DFT results

At the HSE06 level, ordered AlP0.5Sb0.5 (space group P-4m2) (+2% biaxial strain in the (110) plane, other dimensions held) shows a calculated band-gap energy of 1.21 eV.
At the GAM level, BaCu2Se2 (space group P-3m1) (on the lattice of SrCu2Se2) (remark: without LO-TO splitting) shows a maximum zone-center phonon frequency (no LO-TO splitting) of 178 1/cm.
According to HSE06, W4TaHfC4 (space group P2/m) has a formation energy of -0.33 eV per atom.
According to HSE06+D3(BJ), ZrSHCl (space group R3m) (+2.4% uniaxial strain along [1-100], other dimensions held) has a calculated band-gap energy of 2.94 eV.
According to PBEsol, CuScOTe (space group P4/nmm) has a directionally averaged hole effective mass (harmonic mean) of 0.402 mₑ, a shear modulus (VRH average) of 39.35 GPa, an aggregate Young's modulus Y (VRH) of 103.2 GPa, a second-order elastic constant C11 of 181.3 GPa and a second-order elastic constant C12 of 55.40 GPa.
At the r²SCAN+D3(BJ)-ATM level, Sn2BiNaO6 (space group R3) shows a directionally averaged hole effective mass (harmonic mean) of 1.729 mₑ.
According to BLYP, Mg6ZnSn (space group Amm2) has an atomic volume of 22.9 Å³ per atom.
According to PBEsol, Ga5InP6 (space group P3m1) (remark: doubtful: two programs disagree under PBEsol) has a formation energy of -0.35 eV per atom.
At the SevenNet-0 (machine-learned potential) level, AgAu4Hf (space group C2/m) shows a bulk modulus B of 121 GPa.
According to WC, CuPdScGe2 (space group I-4m2) (-1.2% biaxial strain in the (001) plane) has an atomic volume of 16.2 Å³ per atom.
At the BLYP level, BaPtIn3 (space group I4mm) shows a formation energy of -0.61 eV per atom.
According to SCAN, AuPtCa2 (space group P4/mmm) (remark: doubtful) has an electronic density of states near the Fermi level (within about 0.2 eV) of 0.417 states/eV per atom.
According to TM, Y2TiInN (space group P4/mmm) has an atomic volume of 19.7 Å³ per atom.
According to MACE-MPA-0 (machine-learned potential), AuAgTa10 (space group C2/m) has a formation energy of 0.08 eV per atom.
At the r²SCAN+rVV10 level, Cu2PbO2 (space group I41/amd) shows a formation energy of -0.72 eV per atom.
At the B3PW91 level, Sc2GeSb2Te7 (space group P-3m1) (-1% biaxial strain in the (0001) plane) shows a calculated minimum direct band gap of 1.308 eV.
According to SOGGA, Ba2Se3 (space group I41md) has an atomic volume of 30.1 Å³ per atom.
According to HSE06, Ga3SbN3As (space group P3m1) has a formation energy of -0.03 eV per atom.
At the SevenNet-0 (machine-learned potential) level, WVZr4N6 (space group C2/m) (remark: not the ground state) shows a bulk modulus B of 265 GPa.
According to LDA, Ru2SrO6 (space group P-31m) has a formation energy of -1.76 eV per atom.
At the r2SCAN level, YNi4Ge (space group Cmmm) shows a formation energy of -0.49 eV per atom.
According to PBEsol, AlGa2AgLa (space group I-4m2) has a second-order elastic constant C33 of 153.9 GPa, a second-order elastic constant C44 of 64.77 GPa, a Poisson's ratio (Voigt–Reuss–Hill average) of 0.240, a speed of sound (longitudinal, polycrystalline) of 4.816 km s⁻¹, a transverse sound velocity v_t of the polycrystalline aggregate of 2.816 km s⁻¹ and a Debye temperature (elastic) of 343.2 K.
According to MACE-MPA-0 (machine-learned potential), Al8Ta3Y (space group R3m) (remark: without LO-TO splitting) has a maximum zone-center phonon frequency (no LO-TO splitting) of 498 1/cm.
At the LDA level, InGa3NSb3 (space group P3m1) shows an atomic volume of 24.9 Å³ per atom.
According to MS-B86bl, Ti3ScSb2P2 (space group P3m1) has an atomic volume of 18.9 Å³ per atom.
At the PET-OMat-S (machine-learned potential) level, ordered Cd0.6Zn0.4Se0.2Te0.8 (space group R3m) shows a second-order elastic constant C44 of 14.11 GPa, a Poisson's ratio (Voigt–Reuss–Hill average) of 0.320, a speed of sound (longitudinal, polycrystalline) of 3.307 km s⁻¹, a transverse sound velocity v_t of the polycrystalline aggregate of 1.702 km s⁻¹ and a Debye temperature (elastic) of 178.2 K.
According to MACE-MPA-0+D3(BJ) (machine-learned potential), As2OSe2 (space group C2/m) has an atomic volume of 22.3 Å³ per atom.
At the PBEsol level, CuGePTe (space group R3m) shows an electronic density of states near the Fermi level (within about 0.2 eV) of 0.331 states/eV per atom, an average Fermi velocity of 4.397 10⁵ m/s, a shear modulus (VRH average) of 14.66 GPa, an aggregate Young's modulus Y (VRH) of 41.03 GPa, a second-order elastic constant C11 of 81.00 GPa and a second-order elastic constant C12 of 69.89 GPa.
According to r2SCAN, ordered YP0.75Sb0.25 (space group Cmmm) has a formation energy of -1.72 eV per atom.
According to PBEsol, HgNa2Cs2P2 (space group R-3m) has a formation energy of -0.31 eV per atom.
According to PBEsol, GaZn2AlSr (space group Imm2) has an electronic density of states near the Fermi level (within about 0.2 eV) of 0.338 states/eV per atom, a shear modulus (VRH average) of 40.36 GPa, an aggregate Young's modulus Y (VRH) of 99.49 GPa, an intraband plasma frequency ω_p (isotropic average) of 5.651 eV, a ρ × λ (directional average) of 13.47 10⁻¹⁶ Ω m² and a Poisson's ratio (Voigt–Reuss–Hill average) of 0.233.
At the HSE06 level, AlBN2 (space group P-4m2) (at 4 GPa) shows a calculated band-gap energy of 3.95 eV.